DFT results

Compound  Space group  Case  Method  Remark  Result
LaNiGa(100) slab  P2<sub>1</sub>/c  La-terminated, with Ga beneath  r2SCAN meta-GGA  -  γ<sub>surf</sub> 1.0 J m-2
spinel Ni<sub>2</sub>GeO<sub>4</sub>(311) slab  -  terminated by a half layer of Ni, with 4 O beneath  r2SCAN+U  -  position of filled surface states above the valence band edge 1.09 eV; lowest empty surface level below the bottom of the conduction band 0.57 eV; direction-averaged surface stress (tensile positive) -0.1 N/m
ThBi  Pm-3m  (111) surface, ending in half a plane of Bi over Th  r2SCAN+rVV10  -  γ<sub>surf</sub> 1.1 J m-2
CaMg(AsO<sub>4</sub>)F  C2/c  arsenic vacancy (VAs), at the chemical potential limit most favorable to the defect  r2SCAN with HSE06 band edges  -  E<sub>form</sub> at the VBM (q = +3) 0.61 eV; E<sub>form</sub> at the VBM (q = +2) 1.05 eV; E<sub>form</sub> at the VBM (q = +1) 3.23 eV; E<sub>form</sub> at the VBM (q = 0) 6.22 eV; E<sub>form</sub> at the VBM (q = -1) 9.82 eV; E<sub>form</sub> at the VBM (q = -2) 13.86 eV
PbTeO3  P41  Ho on Pb's site  r2SCAN with HSE06 band edges  -  E<sub>ZPL</sub> (hole capture, initial charge 0) 3.21 eV; reorganization energy for hole capture by the q = 0 defect 1.36 eV; ⟨ħω⟩ (h⁺ capture, initial q = 0) 47 meV; Huang–Rhys factor S (lower bound, hole capture, q = 0) 29.2; classical energy barrier for hole capture by multiphonon emission at charge 0 0.63 eV; peak emission energy E<sub>em</sub> for hole capture at charge 0 (if radiative) 1.85 eV
polar orthorhombic HfO<sub>2</sub>  Pca2<sub>1</sub>  complex formed by a substitutional scandium impurity at the hafnium site and a substitutional tantalum impurity at the hafnium site (ScHf–TaHf)  r2SCAN meta-GGA  some electrons of Sc_Hf–Ta_Hf(-6) may be the host's own; Sc_Hf–Ta_Hf(-6) may not be converged; some electrons of Sc_Hf–Ta_Hf(-8) may be the host's own; Sc_Hf–Ta_Hf(-8) may not be converged  trap level E<sub>t</sub> − E<sub>v</sub> (-8/-6) 5.12 eV
GeS<sub>2</sub>  I-42d  substitutional arsenic impurity at the germanium site (AsGe), at the chemical potential limit most favorable to the defect  r2SCAN with HSE06 band edges  -  E<sub>form</sub> at the VBM (q = +1) -0.65 eV; E<sub>form</sub> at the VBM (q = 0) 1.17 eV; E<sub>form</sub> at the VBM (q = -1) 3.15 eV
Ba<sub>3</sub>MgTa<sub>2</sub>O<sub>9</sub>  P-3m1  substitutional fluorine impurity at the oxygen site (FO), on the 6i (0.17, 0.83, 0.68) site  r2SCAN with HSE06 band edges  further charges may be stable  full width at half maximum of the emission band at 300 K for hole capture at charge 0 0.66 eV
La<sub>2</sub>Y<sub>2</sub>Sn<sub>2</sub>O(103) slab  I4/mmm  terminated by a half layer of Y, with La beneath  r2SCAN meta-GGA  -  γ<sub>surf</sub> 1.1 J m-2
Pr3Pd6Sb5  Pmmn  -  r2SCAN meta-GGA  -  formation energy per atom -1.0 eV atom⁻¹
CaC<sub>2</sub>S<sub>2</sub>O<sub>6</sub>F<sub>6</sub>  R-3  -  r2SCAN+rVV10  -  layer thickness z<sub>max</sub> − z<sub>min</sub> from atomic coordinates 8.07 Å; monolayer strain on release from the crystal 0.0 %; bulk interlayer spacing 10.39 Å; shortest interlayer contact 2.95 Å
SmOs4B4  P42/n  (100) surface, ending in half a plane of Sm over Os  r2SCAN meta-GGA  -  change in distance of the outermost Sm atoms from the slab midplane on relaxation -0.30 Å